- LaMnIn (space group Imma): DFT (r2SCAN) E_f -0.37 eV atom⁻¹